According to r²SCAN, SrLaIn<sub>2</sub> (space group P2<sub>1</sub>/m) has a mean Bader basin volume (Sr) of 23.8 Å³, a mean Bader basin volume (La) of 28.5 Å³ and a mean Bader basin volume (In) of 43.3 Å³.
According to r²SCAN, La6Zn5 (space group Immm) has a mean Bader basin volume (La) of 27.9 Å³ and a mean Bader basin volume (Zn) of 28.4 Å³.
According to r²SCAN, La2Ni4AlSn3 (space group P-4m2) has a mean Bader basin volume (La) of 22.1 Å³, a mean Bader basin volume (Ni) of 18.0 Å³, a mean Bader basin volume (Al) of 12.4 Å³ and a mean Bader basin volume (Sn) of 22.8 Å³.
At the r²SCAN+U level, lithium iron hydroxyphosphate (LiFe(PO<sub>4</sub>)(OH)) (space group P-1) shows a mean Bader basin volume (Li) of 3.1 Å³, a mean Bader basin volume (Fe) of 7.5 Å³, a mean Bader basin volume (H) of 1.8 Å³, a mean Bader basin volume (P) of 2.7 Å³ and a mean Bader basin volume (O) of 14.5 Å³.
According to r²SCAN, NaIn(PO<sub>4</sub>)F (space group C2/c) has a mean Bader basin volume (Na) of 8.7 Å³, a mean Bader basin volume (In) of 11.1 Å³, a mean Bader basin volume (P) of 2.8 Å³, a mean Bader basin volume (O) of 16.2 Å³ and a mean Bader basin volume (F) of 13.3 Å³.
According to r²SCAN, V4CoAuC2 (space group P-6m2) has a mean Bader basin volume (V) of 9.2 Å³, a mean Bader basin volume (Co) of 15.9 Å³, a mean Bader basin volume (Au) of 20.1 Å³ and a mean Bader basin volume (C) of 10.3 Å³.
According to r²SCAN+rVV10, KPrSiS4 (space group P21) has a mean Bader basin volume (K) of 21.5 Å³, a mean Bader basin volume (Pr) of 19.6 Å³, a mean Bader basin volume (Si) of 5.4 Å³ and a mean Bader basin volume (S) of 32.4 Å³.
According to r²SCAN, Y2Fe3Ge5 (space group Ibam) has a mean Bader basin volume (Y) of 15.0 Å³, a mean Bader basin volume (Fe) of 13.8 Å³ and a mean Bader basin volume (Ge) of 19.0 Å³.